Computed values

FeMnAl₂ (P4/mmm) by r2SCAN+rVV10 (remark: doubtful: it relaxed to a cell whose proportions differ from the given one's by over 8%) -> average DOS within approximately ±0.4 eV of the Fermi level 0.649 states/eV per atom, spin polarization around the Fermi energy -50.42 %, maximum site-projected spin moment 3.355 μ_B
Sc₅Ru₄In (P4/mmm) by DFT-PBEsol -> computed band gap Eg 0.00 eV